DFT results

At the HSE12s level, the (10-11) surface of LaLuO$_3$ (No. 148) (9.6 Å slab) shows an ionization potential of 4.96 eV. At the PBEsol+U level, Ge substituting for Al in AlVO4 (F-43m) (1 in 8) shows a net spin moment of the cell of 1 μB and a largest spin moment on one atom of 0.253 μB. According to HSE06, the Au$_\text{Rh}$ defect in WMoIrRh (No. 47) (1/8 substitution) (remark: doubtful: it includes the strain energy of another functional's geometry) has a substitution energy of 1.62 eV. According to optB88-vdW, the neutral V$_\text{S}$ defect (site 3 of 4) in Pb$_3$SnS$_4$ (No. 6) (32-atom cell, μ$_i$ = μ$_i$(pure element)) (remark: doubtful: it includes the strain energy of another functional's geometry) has a formation energy of 2.42 eV. At the HISS+SOC level, Na$_4$UO$_5$ (No. 87) shows a calculated band gap of 4.81 eV. At the EAM (force field) level, Fe$_3$Co$_2$ (No. 139) (remark: without LO-TO splitting) shows a highest zone-center phonon frequency of 283 cm⁻¹. According to r²SCAN, the Se$_\text{P}$ defect in B8 AlP (1/18 substitution) has a lattice constant a of 3.593 Å, a lattice constant c of 5.759 Å, a mean distance from the doped site to its 6 nearest neighbours of 2.653 Å and a change in volume per atom of 1.030 %. At the PBEsol level, the Cu$_\text{Ga}$ defect in La$_2$Au$_4$GaGe$_3$ (No. 115) (1/4 substitution) shows a density of states within about 0.4 eV of the Fermi level of 0.373 states/eV per atom.